| Formula | Symmetry | Functional | me* [m_e] |
|---|---|---|---|
| Pd(SO4)2 | #12 | r²SCAN+rVV10 | 3.90 |